Crystal, System, Method, Remark, Result
"amorphous multicomponent oxide with In, Ga and Zn cations in a mole ratio of 2:1:2", "91 O atoms, defect-free, quenched sample 5", r²SCAN, such values missed their lab check; a learned potential made the glass, all-site mean magnitude of C_Q (e²qQ/h) for ¹⁷O 3.42 MHz; site-averaged magnitude of the ¹⁷O NMR quadrupolar coupling C_Q (38 sites with 3 metal atoms in the first coordination shell) 4.55 MHz; site-averaged magnitude of the ¹⁷O NMR quadrupolar coupling C_Q (53 sites with 4 metal atoms in the first coordination shell) 2.61 MHz
amorphous oxide of Ga and Zn in the atomic ratio 1:1, "90 O atoms, defect-free, quenched sample 3", HSE06 on r2SCAN geometries, such values missed their lab check; a learned potential made the glass, all-site mean magnitude of C_Q (e²qQ/h) for ¹⁷O 4.38 MHz; site-averaged magnitude of the ¹⁷O NMR quadrupolar coupling C_Q (63 sites with 3 metal atoms in the first coordination shell) 5.13 MHz; site-averaged magnitude of the ¹⁷O NMR quadrupolar coupling C_Q (27 sites with 4 metal atoms in the first coordination shell) 2.64 MHz
"amorphous multicomponent oxide with In, Ga and Zn cations in a mole ratio of 3:2:1", "102 O atoms, defect-free, quenched sample 4", HSE06 on r2SCAN geometries, such values missed their lab check; a learned potential made the glass, all-site mean magnitude of C_Q (e²qQ/h) for ¹⁷O 3.89 MHz; site-averaged magnitude of the ¹⁷O NMR quadrupolar coupling C_Q (46 sites with 3 metal atoms in the first coordination shell) 5.01 MHz; site-averaged magnitude of the ¹⁷O NMR quadrupolar coupling C_Q (55 sites with 4 metal atoms in the first coordination shell) 2.97 MHz
amorphous In-Ga-Zn oxide (In:Ga:Zn = 1:1:4), defect-free, r2SCAN with semicore states, such values missed their lab check; a learned potential made the glass, mean absolute ¹⁷O quadrupolar coupling constant C_Q averaged over 6 quenched samples 3.07 MHz; minimum over 6 quenched structures of the average absolute quadrupolar coupling C_Q for ¹⁷O 2.96 MHz; maximum over 6 quenched structures of the average absolute quadrupolar coupling C_Q for ¹⁷O 3.19 MHz; 1σ of the mean absolute ¹⁷O C_Q over 6 quenched samples 0.08 MHz; average absolute ⁶⁷Zn quadrupole coupling constant C_Q over 6 quenched models 20.9 MHz; lowest average absolute ⁶⁷Zn quadrupole coupling constant C_Q of 6 quenched models 18.8 MHz
amorphous oxide of In and Zn in the atomic ratio 1:5, "78 O atoms, defect-free, quenched sample 3", r²SCAN, such values missed their lab check; a learned potential made the glass, all-site mean magnitude of C_Q (e²qQ/h) for ¹⁷O 2.39 MHz; site-averaged magnitude of the ¹⁷O NMR quadrupolar coupling C_Q (4 sites with 3 metal atoms in the first coordination shell) 4.39 MHz; site-averaged magnitude of the ¹⁷O NMR quadrupolar coupling C_Q (71 sites with 4 metal atoms in the first coordination shell) 2.27 MHz; site-averaged magnitude of the ¹⁷O NMR quadrupolar coupling C_Q (3 sites with 5 metal atoms in the first coordination shell) 2.54 MHz
amorphous oxide of In and Ga in the atomic ratio 3:1, defect-free, LAK on r2SCAN geometries, such values missed their lab check; a learned potential made the glass, "mean absolute ¹⁷O quadrupolar coupling constant C_Q averaged over 8 quenched samples 3.23 MHz; minimum over 8 quenched structures of the average absolute quadrupolar coupling C_Q for ¹⁷O 2.94 MHz; maximum over 8 quenched structures of the average absolute quadrupolar coupling C_Q for ¹⁷O 3.43 MHz; 1σ of the mean absolute ¹⁷O C_Q over 8 quenched samples 0.16 MHz; mean size of the quadrupole coupling C_Q of ⁷¹Ga, mean over 8 quenched samples 16.3 MHz; gallium-71 mean absolute C_Q (min of 8 quenched samples) 14.6 MHz"
"amorphous multicomponent oxide with In, Ga and Zn cations in a mole ratio of 2:3:1", "102 O atoms, defect-free, quenched sample 6", r²SCAN, such values missed their lab check; a learned potential made the glass, all-site mean magnitude of C_Q (e²qQ/h) for ¹⁷O 4.10 MHz; site-averaged magnitude of the ¹⁷O NMR quadrupolar coupling C_Q (68 sites with 3 metal atoms in the first coordination shell) 4.87 MHz; site-averaged magnitude of the ¹⁷O NMR quadrupolar coupling C_Q (33 sites with 4 metal atoms in the first coordination shell) 2.44 MHz
amorphous oxide of Ga and Zn in the atomic ratio 1:2, "84 O atoms, defect-free, quenched sample 7", HSE06 on r2SCAN geometries, such values missed their lab check; a learned potential made the glass, all-site mean magnitude of C_Q (e²qQ/h) for ¹⁷O 4.01 MHz; site-averaged magnitude of the ¹⁷O NMR quadrupolar coupling C_Q (48 sites with 3 metal atoms in the first coordination shell) 4.82 MHz; site-averaged magnitude of the ¹⁷O NMR quadrupolar coupling C_Q (36 sites with 4 metal atoms in the first coordination shell) 2.93 MHz